Computed values

- rhombohedral WSiC2 (space group R3m): DFT-PBE lowest zone-center optical phonon frequency (negative if imaginary) 136.2 cm-1
- willemite-II Si3N4, neutral nitrogen vacancy, in the silicon-rich limit, using a cell of 28 atoms: DFT-PBEsol (remark: doubtful: it includes the strain energy of another functional's geometry) E_form 3.40 eV
- rhombohedral Zn2SSe (space group R3m), (11-20) surface plane, 5.8-Å-thick slab: PW91 CBM depth below vacuum 3.65 eV
- monoclinic WMoSe2Te2 (space group Pm), sheet, 1 ML: DFT (LDA) CBM depth below vacuum 3.82 eV
- Zr2Rh (space group I4/mcm), (101) surface, 6.3 Å film: DFT (r2SCAN) density of electronic states g(E) within roughly 0.2 eV on either side of the Fermi level 1.212 states/eV per atom
- ZrS, (110) film, about 8 Å thick, with P for the outermost S: DFT-PBEsol work function φ 3.86 eV
- rhombohedral NbSTe (space group R3m), sheet, N = 2 layers: PBE+D3(BJ) (remark: doubtful) work function φ 4.93 eV
- orthorhombic zirconium titanium oxide ZrTiO4 (space group Pnc2): DFT-PBE unit-cell edge length a 5.071 angstrom, length of lattice vector b 4.826 angstrom, c-axis length 5.717 angstrom, theoretical density 4.820 g/cm^3, avg. NN distance r_NN 1.923 angstrom, average distance from Zr to its 6 nearest neighbors 2.113 angstrom; vs experiment: ZrTiO4 (orthorhombic, Pbcn): density = 5.15 g/cm³ (theoretical density from unit cell)
- tetragonal Ru-Ir compound RuIr (space group P4/mmm): DFT-PBE unit-cell edge length a 2.710 angstrom, c-axis length 3.846 angstrom
- tetragonal hafnium zirconium niobium nitride HfZrNbN3 (space group I4mm), (1 1 0) surface plane, 6.7-Å-thick slab: DFT-PBE (remark: doubtful: it includes the strain energy of another functional's geometry) surface energy 1.45 J/m²
- trigonal Zn3SeTe2 (space group P3m1), (11-20) surface plane, 4.3-Å-thick slab: DFT (r2SCAN) valence band maximum below the vacuum level 5.76 eV
- monoclinic WSeS (space group C2/m), sheet, N = 2 layers: r2SCAN+D3(BJ)-ATM valence band maximum below the vacuum level 5.29 eV